DFT results

compound; space group; case; method; remark; result
a single Ru adatom at a B step (with a triangular microfacet) of Ag(111); -; -; r2SCAN+rVV10; "this method missed its lab check on metal adatoms; the adatom is metastable, as it's lower once it enters or rearranges the surface"; adsorption energy at the step's foot, from the free atom (negative if bound) -3.587 eV
GaN; -; Sc substituting for Ga next to Li substituting for Ga, charge 0, spin 1, about Cs symmetry, nucleus: N with 3 Ga at 1.94 to 1.96 Å and 1 Li at 2.22 Å, with the most spin, mean of 2 alike; HSE; -; "isotropic ¹⁴N hyperfine coupling a 13.1 MHz; axial ¹⁴N hyperfine coupling b (A∥ = a + 2b) 17.6 MHz; quadrupole coupling eQVzz/h of ¹⁴N 4.24 MHz; field-gradient asymmetry η 0.02; net spin on the atom (in its Voronoi cell) 0.755 electrons; net s spin on the atom (in its PAW sphere) 0.019 electrons"
β-Si3N4(0001) with 6.0 F and 6.0 NH per nm²; -; "band of the Si-F stretch of F bonded to Si (mixed with the antisymmetric Si-N stretch of NH bonded to two Si; motion of the slab's own bonds; 9 modes per cell), 1.5 nm² cell"; rev-vdW-DF2; -; mean length of the stretching bonds 1.614 Å
orthorhombic RhSi; Pnma; Co substituting for Si; r²SCAN; not checked against measurements; solution energy (against bulk Co and bulk Si) 2.75 eV
NbSi2; P6222; interstitial Cu; PBEsol on r2SCAN geometries; not checked against measurements; solution energy (against bulk Cu) 2.19 eV
chlorinated monoclinic HfO2(-111), with 9.2 Cl per nm²; -; reaction Hf* + 4 Cl* + 3 iPrOH(g) → Hf vacancy + HfCl(OiPr)3(g) + 3 HCl(g) at a top Hf atom (originally bonded to 4 O and 3 Cl), 1.31 nm² cell; rev-vdW-DF2//r2SCAN+rVV10; "r2SCAN+rVV10 missed its lab check on which materials etch; includes the strain of a crowded layer; may include a rearrangement of the surface"; overall reaction energy per atom removed 1.19 eV
AlAs (F-43m) with Ge on 6.25% of the As sites (1.4×10²¹ cm⁻³); -; periodic array of neutral dopants, at the undoped r2SCAN lattice, no spin-orbit coupling; HSE06 on r2SCAN geometries; "not checked against measurements; the mass is rough, as the band is strongly mixed"; band velocity relative to the undoped band's (corrected for the array's band folding, at the Fermi surface) 1.05
amorphous In-Zn-O with In:Zn = 1:2; -; "O atom (bonded to 2 In and 2 Zn; 3.71 Å from the defect) at interstitial H (charge -1; as a hydroxyl; nearest metals Zn at 2.4 Å, Zn at 2.5 Å, In at 2.9 Å, Zn at 3.0 Å and In at 3.1 Å)"; r²SCAN; "not checked against measurements; a learned potential made the glass; it may ionize in a larger cell; metals trap two of the electrons, and in HSE06 such forms are almost never as stable as charge +1; includes a lasting rearrangement of the glass; without the cell's charged background, about 0.2 eV higher per unit of positive charge; with the core hole its sign may differ"; "initial-state O 1s binding-energy shift (relative to its element's mean in the defect-free film) -0.23 eV; initial-state O 1s binding-energy shift (relative to the same atom without the defect) -0.23 eV"
the aqueous cleavage of the Si-F bond of Si(OSiH3)3-F (a cluster model of fluorinated SiO2) by water (helped by H3PO4); -; 3 further explicit waters, etchant at 1 mol/L, associative path; ωB97M-V/C-PCM//B3LYP-D4; this method missed its lab check; Gibbs energy of the second intermediate relative to the separated reactants (adduct, 25 °C) 55.0 kJ/mol
MgO; -; Rh substituting for Mg, charge -1, spin 1, about Oh symmetry, nucleus: Mg with 6 O at 1.97 to 2.12 Å, 4.25 Å from the atom with the most spin, mean of 6 alike; PBEsol on HSE06 geometries; -; "quadrupole coupling eQVzz/h of ²⁵Mg -6.31 MHz; net spin on the atom (in its Voronoi cell) 0.007 electrons"
a-As2Se3; -; one triplet O2 molecule, saddle point at a single cell's diffusion bottleneck, whose center is 1.79 Å from the closest atom of the guest-free glass, closest contact d(O–Se) = 2.81 Å; r2SCAN+rVV10; "a learned potential made the glass; the search can miss sites where the gas takes an electron or reacts; a lower path may be missing; the top is approximate, as no saddle converged"; "harmonic wavenumber of the guest with the glass held still (highest mode) 1500 cm-1; harmonic wavenumber of the guest with the glass held still (2nd highest mode) 190 cm-1; harmonic wavenumber of the guest with the glass held still (3rd highest mode) 170 cm-1; harmonic wavenumber of the guest with the glass held still (4th highest mode) 140 cm-1; harmonic wavenumber of the guest with the glass held still (5th highest mode) 90 cm-1"
HCOOH(ad) → COOH(ad) + H(ad) on Cp/Ir(211) (Cp precoverage 1.6 × 10¹⁴ cm⁻²); -; simulation cell of 1.82 nm² in the surface plane; RPBE//rev-vdW-DF2; "the clean surface's cell may differ in width; the clean surface's value is doubtful"; energy of the transition state less that on the clean surface, both relative to the gas 0.15 eV